Simulation summary

SiO₂(101) (α-cristobalite, OSiMe3: 2.4 nm⁻², OH: 2.4 nm⁻²), Cl atom (bonded to B; one of 3 alike) of intact adsorbed BCl3, areal coverage of 0.61 per square nanometer; PBEsol ΔSCF on r²SCAN+rVV10 geometries (remark: not checked against measurements; one of several forms of this termination; at best metastable, as a reacted form is lower); core-level Cl 2p3/2 binding-energy shift (relative to Cl bonded to B in gaseous BCl3): -2.61 eV
MgF₂ surface with (110) orientation, ligand transfer F* + SiCl2(CH3)2 → Cl* + SiFCl(CH3)2, which hands Cl to a top Mg atom (originally bonded to 5 F), surface unit cell of 1.58 nm²; ωB97M-V//r²SCAN+rVV10 (remark: r2SCAN+rVV10 missed its lab check on barriers; the ligand ends on another atom); overall barrier (largest rise from any state to a later one, desorption included): 0.90 eV